| formula | symmetry | case | method | ¹³C hyperfine tensor eigenvalue with the smallest absolute value [MHz] | middle principal component of the carbon-13 HFC tensor (ordered by magnitude) [MHz] | ¹³C hyperfine principal value Azz (largest in magnitude) [MHz] | core-polarization correction to the ¹³C Fermi-contact hyperfine coupling [MHz] |
|---|---|---|---|---|---|---|---|
| diamond (C) | - | Au(C), charge -2, spin 1/2, about Cs symmetry, nucleus: C with 4 C at 1.52 to 1.55 Å, 5.35 Å from the atom with the most spin, mean of 2 alike | DFT-HSE06 | 23.4 | 23.7 | 29.3 | -1.45 |
| 4H-SiC | P63mc | C on Si's site next to Cl on C's site, 4H polytype, charge 0, spin 1/2, on the hexagonal site of C and the quasi-cubic site of Si, about Cs symmetry, nucleus: C with 3 C at 1.60 to 1.61 Å, part of the defect, 4.25 Å from the atom with the most spin | DFT-HSE06 | 2.53 | 2.60 | 3.02 | 0.12 |